compound  case  theory  remark  result
CCHCHC(CH)CHC + O → CCHCHC(C)CHC + OH reaction with all species adsorbed on Rh(111)  -  rev-vdW-DF2  not checked against measurements  reaction energy (each species adsorbed separately) 0.14 eV
the reaction BH2Cl* → BH2* + Cl* on Mo(321)  -  RPBE//rev-vdW-DF2  not checked against measurements  reaction energy (each species adsorbed separately) -1.49 eV
bare Ru(0001) slab  reaction MoO2Cl2 → MoOCl2* + O* at a full inhibitor layer of butanethiol (bound by BuSH → C4H9S* + ½ H2; 5.7 per nm²), supercell area of 1.57 nm²  rev-vdW-DF2//r2SCAN+rVV10  not checked against measurements; the inhibitors move aside, over an unknown barrier  reaction energy (from the separated reactants to the adsorbed products) -0.56 eV
a-SiO2 with a surface OH coverage of 4.1 per nm²  reaction O-H* + IiPr → O* and (IiPr·H)* (IiPr = 1,3-diisopropylimidazol-2-ylidene), supercell area of 1.45 nm²  HSE06-D3(BJ)//r2SCAN+rVV10  not checked against measurements; one patch of a glass that a learned potential made; the reference surface relaxed to a lower form; the slab has a lower form  reaction energy (from the separated reactants to the adsorbed products) -2.48 eV